{"formula": "VScO₄", "sg": "Cmcm", "case": "free carriers (electrons)", "xc": "r2SCAN+SOC", "Seebeck coefficient at 900 K (doping 1e+18 per cm³) [μV/K]": -705, "Seebeck coefficient at 900 K (doping 1e+19 per cm³) [μV/K]": -507, "Seebeck coefficient at 900 K (doping 1e+20 per cm³) [μV/K]": -313, "Seebeck coefficient at 900 K (doping 1e+21 per cm³) [μV/K]": -147}